Calculated properties

Within r2SCAN meta-GGA, a tin substitutional on indium in InMg7 (#225) (1 in every 8 substituted) is found to have an a-axis lattice constant of 8.970 Å, a doped-site bond distance d_avg, averaged over the 12 nearest neighbours of 3.171 Å and a relative change in volume per atom of -0.003 %.